First-principles data

Crystal & Space group & Method & Directional harmonic mean hole mass ⟨1/mh*⟩⁻¹ [m_0] \\
\hline
MoH3F3 & R3m, No. 160 & LDA & 1.458 \\